Calculated properties

transition-state theory on optB88-vdW//r2SCAN+rVV10 predicts that tricarbonyl(1,3-cyclohexadiene)ruthenium adsorbed on a full inhibitor layer of trimethoxy(propyl)silane (bound by Si(nPr)(OMe)3 + H* → SiC5H13O2* + CH4O; 2.8 per nm²), less one molecule per cell, on amorphous SiO2 with 4.1 OH per nm² (1.45 nm² cell, gas at 10 Pa) (remark: not checked against measurements; one patch of a glass that a learned potential made; the slab has a lower form; with estimated vibrations) has a log10 of the equilibrium fractional coverage of the molecular (non-dissociated) precursor state at 250 °C, ignoring its reactions of -5.6.